When nitrogen replacing sulfur (site 2 of 2) in rhombohedral BaHf$_4$S$_8$ (R$\bar{3}$m) (1 out of 16) is calculated with r²SCAN (remark: doubtful), the substitution energy is 0.08 eV.
When a neutral germanium antisite on the silicon site (next to 2 Ge and 2 Si) in tetragonal SnGeSi$_4$ (I$\bar{4}$m2) (cell size N$_{atoms}$ = 30) is calculated with HSE06, the theoretical widest gap near the Fermi level is 0.810 eV and the theoretical gap between filled and empty levels is 0.810 eV.
We ran r²SCAN on bismuth replacing iron in L12 Fe$_3$Pt (Pm$\bar{3}$m) (1 out of 24) and found that its mean distance from the doped site to its 12 nearest neighbours is 2.824 Å and its change in volume per atom is 3.324 %.
We ran vdW-DF2 on monoclinic V$_2$Se$_3$SH$_2$ (Pm) and found that its volume is 16.5 Å³/atom.
When the (010) face of monoclinic Cu$_2$CdSiS$_3$Se (Cm) (thickness t = 15.5 Å) is calculated with r²SCAN+D3(BJ)-ATM, the surface energy is 0.74 J/m2.
We ran HSE06 on a neutral bismuth vacancy in tetragonal PtPd$_9$Bi$_2$ (P4/mmm) (cell size N$_{atoms}$ = 24) and found that its density of states within about 0.4 eV of the Fermi level is 0.830 states/eV per atom.
When a neutral magnesium antisite on the zinc site in trigonal Mg$_2$ZnSb$_2$ (P3m1) (relative to the pure elements, supercell of 45 atoms) is calculated with MS-PBEl (remark: doubtful: it includes the strain energy of another functional's geometry), the formation energy is -0.67 eV.
When the (100) face of monoclinic Hf$_2$TiN$_3$ (P2$_1$/m) (thickness t = 10.8 Å) is calculated with PBEsol, the density of states within about 0.2 eV of the Fermi level is 0.403 states/eV per atom.